Calculated properties

## bare Ru(101̄0) substrate, ordered monolayer of the carboxylic acid C9H18O2 (R-COOH → RCOO* + ½ H2, R = octyl), 3.49 molecules per nm², 2 per cell
optB88-vdW on rev-vdW-DF2 geometries results
remark: not checked against measurements
energy change per molecule on reaction of the gas with the uncoated surface (negative if energy is released): -2.71 eV

## adsorbate-free W(110), C atom (bonded to 3 C, and to W of the surface) of intact adsorbed Ru(EtCp)2, coverage 0.88 per nm²
PBEsol ΔSCF on r2SCAN+rVV10 geometries results
remark: its lab check passed, but had no case like this; partly dissociated, with a bond stretched by over 18%
C 1s BE (vs. EF, one-point calibration to experiment): 284.02 eV

## amorphous oxide with a metal composition of In:Ga:Zn = 2:3:1, O atom (neighbours Ga at 1.88 Å (which has 4 O), Zn at 2.09 Å (4 O), In at 2.21 Å (5 O), Ga at 2.23 Å (5 O); 2.1 Å from the defect) at an O vacancy (charge +2; the missing O was bonded to 1 In and 2 Ga; nearest metals In at 2.0 Å, Ga at 2.3 Å, Ga at 2.5 Å, Ga at 3.5 Å and Ga at 3.7 Å), 1 eV broadening, energy scale calibrated to ZnO's measured peak
r2SCAN with half a core hole results
remark: such values missed their lab check; a learned potential made the glass; includes a lasting rearrangement of the glass
X-ray absorption onset E_onset at the O K edge (0.25 Mb criterion): 532.32 eV
normalized first moment of the O K-edge XAS spectrum over 528–548 eV: 538.45 eV
location of the 1st of 2 maxima in the O K-edge absorption cross-section: 534.5 eV
photon energy of O K-edge absorption peak 2 of 2: 541.7 eV

## alpha-quartz SiO₂(0001) carrying 9.7 geminal silanols per square nanometre, band of the antisymmetric Hf-Cl stretch of Cl bonded to Hf (2 modes per cell) at the reacting site after the step O-H* + HfCl4 → O-HfCl3* + HCl, 1.4 nm² cell
PBEsol results
remark: not checked against measurements; the product may have lower forms; less sure, as it couples to atoms that were held
surface-normal component of the infrared intensity per cell: 19 km/mol

## Pd₂Si (palladium silicide) (P6̄2m), vacancy-mediated migration of niobium, on Pd's site, paired with a vacancy of Pd
r2SCAN results
remark: not checked against measurements
impurity–vacancy binding energy (positive if attractive): 0.12 eV

## gaseous Ru(vtms)(CO)4, name: tetracarbonyl(vinyltrimethylsilane)ruthenium
G0W0@ωB97X-D3(BJ)//ωB97X-D3(BJ) results
remark: not checked against measurements
binding energy of occupied level 13 counted down from the HOMO, degenerate levels counted once: 15.0 eV
binding energy of occupied level 14 counted down from the HOMO, degenerate levels counted once: 15.4 eV
binding energy of occupied level 15 counted down from the HOMO, degenerate levels counted once: 15.7 eV
binding energy of occupied level 16 counted down from the HOMO, degenerate levels counted once: 15.7 eV
binding energy of occupied level 17 counted down from the HOMO, degenerate levels counted once: 16.0 eV
binding energy of occupied level 18 counted down from the HOMO, degenerate levels counted once: 16.4 eV

## Ga dangling bond back-bonded to three As atoms near the Al₂O₃/In₀.₅Ga₀.₅As(110) interface, 0.8 Å into the In0.5Ga0.5As from interface 2, the lower (110) face of In0.5Ga0.5As against Al2O3, total charge +1, reaction: Ga-H + H on an anion → bare Ga + H2
r2SCAN results
remark: one path at one site in one model; an end point may not be fully relaxed; the path dips below its start; not checked against measurements
reactant-state energy relative to the separated neutral dangling bond, H₂ gas molecule and hole at the top of the In₀.₅Ga₀.₅As valence band: -0.91 eV

## rearranged form of bare monoclinic ZrO2(001), after replacing 8.4 O per nm² by S, reaction O(surface) + H2S(g) → S(surface) + H2O(g), 1.07 nm² cell
RPBE//r2SCAN+rVV10 results
remark: not checked against measurements; a rebuilt layer, which a real surface needn't reach
cumulative average reaction energy up to this coverage, starting from zero: 0.39 eV
average reaction energy from 5.6 per nm² to this coverage: 0.88 eV

## interstitial H in amorphous In-Ga oxide (In:Ga = 1:2), 180-atom sample no. 8, Fermi level at the conduction band minimum, against ½H2
HSE06 (relaxed in HSE06) results
remark: a learned potential made the glass; the activation energy is too high, to judge by measurements
formation plus migration energy for long-range diffusion, from the lowest-energy site, charge state +1: 0.59 eV

## shorted capacitor of polar (Pca21) Hf0.5Zr0.5O2 (001) on Ti-ended TiN(111) and under Ta(110), 8 cation planes thick, ordered alloy, rock-salt TiN and bcc Ta strained to fit the film, abrupt single-domain model, polarization counted from cubic fluorite, polarized away from the top interface, planes counted from the interface that the polarization points away from
r2SCAN+rVV10 results
remark: not checked against measurements; the film became distorted at an interface
out-of-plane polar displacement of cations relative to anions in cation layer 2: 0.25 Å
out-of-plane polar displacement of cations relative to anions in cation layer 3: 0.26 Å
out-of-plane polar displacement of cations relative to anions in cation layer 4: 0.26 Å
out-of-plane polar displacement of cations relative to anions in cation layer 5: 0.26 Å
out-of-plane polar displacement of cations relative to anions in cation layer 6: 0.26 Å
out-of-plane polar displacement of cations relative to anions in cation layer 7: 0.17 Å

## amorphous oxide with a metal composition of In:Ga:Zn = 3:2:1, Ga atom (neighbours O at 1.82, 1.82 and 1.86 Å; H at 1.58 Å; nearest metal In at 2.90 Å; 1.58 Å from the defect) at an O vacancy holding two H (charge 0; as two H on metals; the missing O was bonded to 2 In and 1 Ga; nearest metals Ga at 2.0 Å, In at 2.0 Å, In at 2.2 Å, Ga at 3.2 Å and Ga at 3.4 Å)
r2SCAN results
remark: such values missed their lab check; a learned potential made the glass
quadrupole interaction constant C_Q of the ⁷¹Ga nucleus: -4.6 MHz
quadrupolar asymmetry parameter ηQ: 0.54

## initially clean (100) surface of NbN after 10.3 N per nm² have each been replaced by 3 F, 0.78 nm² cell
RPBE//r2SCAN+rVV10 results
remark: a rebuilt layer, which a real surface needn't reach; the slab may be too thin
Φ: 5.91 eV
ΔΦ relative to the unmodified surface: 2.91 eV

## RuSi (ruthenium monosilicide) (Pm3̄m), beryllium interstitial defect
r2SCAN results
Bader charge on Be: 1.39 e
Be magnetic moment: 0 Bohr magnetons
Ω_rel: 13.2 Å3
d_min(Be-Si): 1.93 Å
d_min(Be-Ru): 2.15 Å

## bixbyite yttrium oxide, nickel interstitial defect
r2SCAN with HSE06 band edges results
remark: a lower state may be missing; less sure for a partly filled d or f shell; a charge may not be stable; the carriers may be the host's own; the host's gap may be too narrow
trap level Et − Ev (2-/-): 5.54 eV
trap depth Ec − Et (2-/-): 0.11 eV

## Mo (molybdenum) (Im3̄m), substitutional-interstitial W-O pair (W on the Mo site), 108-site supercell, 3.54 Å apart, sharing 2 host neighbours, O beside 6 Mo
r2SCAN results
d_min(O-Mo): 1.94 Å

## adsorbate-free MgO(100), etch step PF3(g) → F (on 2 Mg) + PF2 (on 2 Mg and 1 O), with the surface's Mg-O parted (PF3 breaking its P-F bond), 1.41 nm² cell
r2SCAN+rVV10 results
remark: the product is barely a minimum; charges from the smooth valence density
Σq_Bader (gas-derived atoms, products adsorbed): -0.23 e

## GB diffusion of B in fcc Rh, Σ9 (114)[11̄0] symmetric tilt boundary
PBEsol results
remark: the same calculation in r2SCAN missed its lab check
Q ∥ [11̄0] (incl. any defect formation): 0.99 eV
Q ∥ [221̄] (incl. any defect formation): 2.27 eV
activation energy difference relative to bulk diffusion, along the easiest direction: -1.31 eV
lowest grain-boundary diffusion activation energy relative to bulk, including the segregation energy: -1.96 eV

## Ti2N (P42/mnm), Cr migration by the interstitial mechanism
PBEsol on r2SCAN geometries results
remark: not checked against measurements; a lower path may be missing
migration energy along [001]: 0.26 eV
upper bound on the 3D migration barrier: 2.21 eV
dissolution energy of Cr at the rate-limiting saddle point (reference: bulk chromium): 4.68 eV

## elementary step CO₂* → CO* + O* at the Si/Ti-terminated (0001) surface of Ti₅Si₃
RPBE//rev-vdW-DF2 results
remark: not checked against measurements; the program warned about an electronic state; an adsorbed atom has sunk below the surface
surface reaction energy ΔE, each adsorbate in its own cell: -2.23 eV

## sinoite (disilicon dinitride oxide), complex formed by phosphorus on the silicon site and boron on the silicon site, charge 0, C1 symmetry, local vibrational mode: the 2nd highest of 2, mostly of atoms other than the defect's P and B, in a phonon gap
r2SCAN results
remark: its lab check passed, but had no case like this
harmonic vibrational wavenumber: 867 cm-1

## Cl on O's site in amorphous In-Ga-Zn oxide (In:Ga:Zn = 1:4:1), mean over sites
DD-PBE0 results
remark: a learned potential made the glass; not checked against measurements; some of its traps are shallow in r2SCAN, and may ionise in a larger cell
trap depth Ec − Et (-/+): -0.04 eV

## h-boron nitride, complex formed by nitrogen on the boron site and beryllium on the boron site, at the measured lattice, charge +1, Cs symmetry, atom: the defect's N, with 3 N as neighbours
RPBE results
largest wavenumber from the one-atom partial Hessian (rest of the lattice frozen): 1160 cm-1

## ordered Hf₀.₅Zr₀.₅O₂ (P1̄), selenium on the oxygen site, an ordered alloy, on the 2i site with 1 Hf + 2 Zr + 1 O neighbours at a mean 2.20 Å
r2SCAN with HSE06 band edges results
E_ZPL (electron capture, initial charge +2): 2.92 eV
reorganization energy for electron capture by the q = +2 defect: 2.01 eV
mean phonon energy of the q → q − 1 electron-capture transition with q = +2: 41 meV
Huang–Rhys factor (lower bound) for electron capture in the +2 charge state: 48.9
classical electron capture barrier ΔEb (initial charge +2): 0.10 eV
luminescence band width at room temperature for capture of an electron by the defect with charge +2: 0.83 eV

## perfect crystal of fluorite NiSi2, pulled normal to (111) at 0 K with the lateral lattice held and no shear, in its smallest cell, which allows no slip, tension positive
PBEsol results
normal stress σn (ε = 0%): -0.1 GPa
normal stress σn (ε = 3%): 7.2 GPa
normal stress σn (ε = 6%): 12.5 GPa
normal stress σn (ε = 9%): 16.5 GPa
normal stress σn (ε = 12%): 19.8 GPa
normal stress σn (ε = 15%): 22.7 GPa